First-principles data

formula  system  method  remark  result
HF2⁻-induced splitting of SiF3-OSiH3 (SiO2 model cluster) at its Si–O bond under aqueous conditions  2 additional explicit water molecules, 1 M etchant, associative mechanism  r2SCAN-D4/SMD//B3LYP-D4  this method missed its lab check  free energy of the Si–O bond-breaking transition state TS4 relative to the isolated reactants at 25 °C -25.3 kJ mol⁻¹; ΔG of the product complex vs. separated reactants (25 °C) -46.5 kJ mol⁻¹
the aqueous cleavage of the Si-N bond of Si(CH3)2(NH2)-NHSiH3 (a cluster model of SiCN) by H2F3⁻  3 further explicit waters, etchant at 1 mol/L, associative path  LC-ωPBE-D3(BJ)/SMD//B3LYP-D4  this method missed its lab check; in ωB97M-V/SMD it lies below a neighboring minimum, so is no barrier from that side  free energy of the Si–N bond-breaking transition state TS4 relative to the isolated reactants at 25 °C -8.7 kJ mol⁻¹